Calculations on CoNiO2 (R-3m) (+1.2% biaxial strain in the (11-20) plane) with DFT-PBEsol yield a magnetic moment of 0.25 μ_B/atom. Calculations on HfTi4Se10 (P-3m1) (+1.6% biaxial strain in the (0001) plane, other dimensions held) with PBE+D3(BJ) yield a computed bandgap energy of 0.00 eV. Calculations on BeSe (P42/mnm, #136) with revPBE+D3(BJ) yield a volume per atom of 17.1 Å³ per atom. With DFT (LDA), we obtain for CrMoN2 (Pmm2) a volume per atom of 8.7 Å³ per atom. With DFT (r2SCAN), we obtain for ordered CdS0.4Se0.2Te0.4 (R3m, #160) (under uniaxial strain of -2.25% in the [0001] direction, other dimensions fixed) a strain energy of 3.788 meV/atom and a uniaxial stress (tension positive) of -1.825 GPa. Calculations on ScVGaAs (Pmn21, #31) (4 GPa) with DFT-PBEsol yield a longest As bond length in the first coordination shell of 3.189 angstrom and a volumetric strain of -3.014 %. With PET-OMat-S (machine-learned potential), we obtain for WMoIrAg (Pmm2, #25) a GH of 100.2 GPa, a VRH Young's modulus of 264.3 GPa, a Poisson's ratio νH in the Hill approximation of 0.319, a polycrystalline longitudinal sound velocity of 4.948 km s⁻¹, an aggregate shear-wave velocity VS of 2.549 km s⁻¹ and a Debye temperature ΘD from the average sound velocity of 340.0 K. Calculations on ordered AlP0.5As0.5 (R3m, #160) with DFT-PBEsol yield a computed smallest direct gap of 2.123 eV. Calculations on ScNbO4 (Cmmm, #65) (+2.4% [100]/[001] shear strain) with SCAN yield an average electron effective mass of 0.87 m_e. With PET-OMat-S (machine-learned potential), we obtain for ordered Hf0.25Zr0.75O2 (I-42m, #121) (+0.5% axial strain in the [110] direction) a strain energy of 0.189 meV/atom and a uniaxial stress (tension positive) of 1.073 GPa. Calculations on Bi4P (I4/mmm, #139) with PBE+D3 yield a formation energy from the elements of 0.26 eV atom⁻¹. Calculations on GaAl2As3 (P3m1) (-1.2% biaxial strain in the (0001) plane) with DFT-PBEsol yield an ε⊥ (normal to the (0001) plane) of 0.649 %. Calculations on ordered K2Se0.25S0.75 (Pm-3m, #221) with DFT-PBE yield a bulk modulus B0 of 18 GPa. Calculations on TiVSi4 (F222, #22) ((100) in-plane biaxial strain of -3.6%, no out-of-plane cell relaxation) with PET-OMat-S (machine-learned potential) yield a strain energy of 50.73 meV/atom and a mean in-plane stress (negative in compression) of -18.28 GPa. Calculations on Ni4AuCuSn2 (R-3m, #166) (-1.5% axial strain in the [11-20] direction) with DFT-PBE yield a density of states N(E) averaged over approximately EF ± 0.2 eV of 0.504 states/eV per atom. Calculations on CdSnO2 (P4mm, #99) with rev-vdW-DF2 yield a volume per atom of 17.4 Å³ per atom.